Formula	Symmetry	System	Functional	Remark	Result
Ac2SiI2	P-3m1	on the lattice of Ac2SiBr2	SevenNet-0+D3(BJ) (machine-learned potential)	-	elastic tensor component C$_{11}$ 73.63 GPa; elastic tensor component C$_{12}$ 65.92 GPa; elastic tensor component C$_{13}$ 75.81 GPa; elastic tensor component C$_{33}$ 81.84 GPa; elastic tensor component C$_{44}$ 46.53 GPa
HfMnPtRh	F-43m	-	r²SCAN	doubtful: the cell is unstable against strain in DFT	elastic tensor component C$_{11}$ 125.3 GPa; elastic tensor component C$_{12}$ 215.7 GPa; elastic tensor component C$_{44}$ 84.11 GPa
SnSrF$_6$	R$\bar{3}$m	-	MACE-MPA-0 (machine-learned potential)	doubtful: the cell is unstable against strain in DFT	elastic tensor component C$_{11}$ 35.16 GPa; elastic tensor component C$_{12}$ 72.03 GPa; elastic tensor component C$_{13}$ 29.34 GPa; elastic tensor component C$_{33}$ 100.9 GPa; elastic tensor component C$_{44}$ 9.93 GPa
NbCu2Co	P4/mmm	-	GGA-PBEsol	doubtful: the cell is unstable against strain in DFT	elastic tensor component C$_{11}$ 224.5 GPa; elastic tensor component C$_{12}$ 263.1 GPa; elastic tensor component C$_{13}$ 132.4 GPa; elastic tensor component C$_{33}$ 264.2 GPa; elastic tensor component C$_{44}$ 39.47 GPa